Q: What does HSE06 give for Be replacing Al (Be$_{Al}$) in ordered In$_{0.125}$Al$_{0.875}$N in No. 8 (an ordered alloy, on the 4b site with 4 N neighbours at a mean 1.89 Å, with the pure elements as reservoirs) (remark: not checked against measurements)?
A: The E$_{form}$ (E$_{F}$ at midgap) is 2.15 eV, the stable charge state q at midgap E$_{F}$ is -1 e, the E$_{f}$(q = 0, E$_{F}$ = E$_{VBM}$) is 3.42 eV and the E$_{f}$(q = -1, E$_{F}$ = E$_{VBM}$) is 4.42 eV.

Q: What does HSE06 give for S replacing O (S$_{O}$) in bixbyite dysprosia (with the pure elements as reservoirs) (remark: the guest's 4f shell is frozen; not checked against measurements)?
A: The E$_{form}$ (E$_{F}$ at midgap) is 3.90 eV, the stable charge state q at midgap E$_{F}$ is 0.00 e, the E$_{f}$(q = +4, E$_{F}$ = E$_{VBM}$) is -1.47 eV, the E$_{f}$(q = +2, E$_{F}$ = E$_{VBM}$) is 0.49 eV, the E$_{f}$(q = 0, E$_{F}$ = E$_{VBM}$) is 3.90 eV and the E$_{f}$(q = -1, E$_{F}$ = E$_{VBM}$) is 9.08 eV.

Task: estimate the HSE06 result for Na at an interstitial site (Na$_{i}$) in ordered Hf$_{0.5}$Zr$_{0.5}$O$_{2}$ in No. 4 (an ordered alloy, with the pure elements as reservoirs) (remark: a lower state may be missing; not checked against measurements).
Answer: E$_{form}$ (E$_{F}$ at midgap) 2.18 eV, stable charge state q at midgap E$_{F}$ 1 e, E$_{f}$(q = +1, E$_{F}$ = E$_{VBM}$) -0.69 eV and E$_{f}$(q = 0, E$_{F}$ = E$_{VBM}$) 4.35 eV

Q: What does HSE06 give for Mg at an interstitial site (Mg$_{i}$) in sphalerite zinc(II) selenide (with the pure elements as reservoirs) (remark: a lower state may be missing; not checked against measurements)?
A: The E$_{form}$ (E$_{F}$ at midgap) is 0.37 eV, the stable charge state q at midgap E$_{F}$ is 2 e and the E$_{f}$(q = +2, E$_{F}$ = E$_{VBM}$) is -2.05 eV.

Q: What does r2SCAN with HSE06 band edges give for Si replacing N (Si$_{N}$) in wurtzite indium(III) nitride in No. 186 (with the pure elements as reservoirs) (remark: an unsure finite-size correction; not checked against measurements)?
A: The E$_{form}$ (E$_{F}$ at midgap) is 0.50 eV and the stable charge state q at midgap E$_{F}$ is 4 e.

Task: estimate the r2SCAN+rVV10 with HSE06 band edges result for a substitutional H atom (H$_{Te}$) in t-tellurium (with the pure elements as reservoirs) (remark: an unsure finite-size correction; not checked against measurements).
Answer: E$_{form}$ (E$_{F}$ at midgap) 1.04 eV and stable charge state q at midgap E$_{F}$ -1 e

Q: What does rev-vdW-DF2 with HSE06 band edges give for Al replacing Si (Al$_{Si}$) in beta-silicon carbide (with the pure elements as reservoirs) (remark: not checked against measurements)?
A: The E$_{form}$ (E$_{F}$ at midgap) is 1.33 eV and the stable charge state q at midgap E$_{F}$ is -1 e.

Q: What does HSE06 give for Er on the In site in cubic InP in F4̄3m, No. 216 (atoms exchanged with reservoirs of the pure elements) (remark: the guest's 4f shell is frozen; not checked against measurements)?
A: The E$_{form}$ (E$_{F}$ at midgap) is -1.33 eV, the stable charge state q at midgap E$_{F}$ is 0.00 e and the E$_{f}$(q = 0, E$_{F}$ = E$_{VBM}$) is -1.33 eV.

Q: What does rev-vdW-DF2 with HSE06 band edges give for Br replacing N (Br$_{N}$) in α-silicon nitride in No. 159 (on the 6c site with 3 Si neighbours at a mean 1.73 Å, with the pure elements as reservoirs) (remark: not converged with the cell's size; not checked against measurements)?
A: The E$_{form}$ (E$_{F}$ at midgap) is 7.10 eV and the stable charge state q at midgap E$_{F}$ is 0.00 e.

Task: estimate the r2SCAN with HSE06 band edges result for La replacing Ti (La$_{Ti}$) in tetragonal BTO in No. 99 (with the pure elements as reservoirs) (remark: the perfect host is probably unstable at 0 K; not checked against measurements).
Answer: E$_{form}$ (E$_{F}$ at midgap) 2.84 eV and stable charge state q at midgap E$_{F}$ -1 e

Task: estimate the r2SCAN with HSE06 band edges result for Co at an interstitial site (Co$_{i}$) in B20 ruthenium monosilicide (with the pure elements as reservoirs) (remark: an unsure finite-size correction; a lower state may be missing; not checked against measurements).
Answer: E$_{form}$ (E$_{F}$ at midgap) 3.17 eV and stable charge state q at midgap E$_{F}$ 1 e

Task: estimate the HSE06 result for La replacing Al (La$_{Al}$) in zinc-blende aluminum antimonide (with the pure elements as reservoirs) (remark: a hybrid suits this metal reservoir poorly; not checked against measurements).
Answer: E$_{form}$ (E$_{F}$ at midgap) 0.18 eV, stable charge state q at midgap E$_{F}$ 0.00 e and E$_{f}$(q = 0, E$_{F}$ = E$_{VBM}$) 0.18 eV

Task: estimate the HSE06 result for As at an interstitial site (As$_{i}$) in trigonal yttrium oxyfluoride (with the pure elements as reservoirs) (remark: a lower state may be missing; the guest may have taken a host atom's site; not checked against measurements).
Answer: E$_{form}$ (E$_{F}$ at midgap) 6.29 eV, stable charge state q at midgap E$_{F}$ 3 e, E$_{f}$(q = +3, E$_{F}$ = E$_{VBM}$) -3.66 eV and E$_{f}$(q = -3, E$_{F}$ = E$_{VBM}$) 19.56 eV

Q: What does HSE06 give for H replacing N (H$_{N}$) in ordered Ga$_{0.125}$Al$_{0.875}$N in No. 8 (an ordered alloy, on the 4b site with 3 Al + 1 Ga neighbours at a mean 1.90 Å, with the pure elements as reservoirs) (remark: not checked against measurements)?
A: The E$_{form}$ (E$_{F}$ at midgap) is 4.79 eV, the stable charge state q at midgap E$_{F}$ is 2 e, the E$_{f}$(q = +2, E$_{F}$ = E$_{VBM}$) is -0.44 eV, the E$_{f}$(q = 0, E$_{F}$ = E$_{VBM}$) is 5.39 eV, the E$_{f}$(q = -1, E$_{F}$ = E$_{VBM}$) is 9.87 eV and the E$_{f}$(q = -2, E$_{F}$ = E$_{VBM}$) is 14.90 eV.

Task: estimate the rev-vdW-DF2 with HSE06 band edges result for H replacing As (H$_{As}$) in cubic aluminum arsenide (with the pure elements as reservoirs) (remark: not checked against measurements).
Answer: E$_{form}$ (E$_{F}$ at midgap) 3.27 eV and stable charge state q at midgap E$_{F}$ 0.00 e

Task: estimate the r2SCAN with HSE06 band edges result for Si replacing O (Si$_{O}$) in o-hafnia in No. 29 (on the 4a site with 3 Hf + 1 O neighbours at a mean 2.21 Å, with the pure elements as reservoirs) (remark: an unsure finite-size correction; not checked against measurements).
Answer: E$_{form}$ (E$_{F}$ at midgap) 7.80 eV and stable charge state q at midgap E$_{F}$ 6 e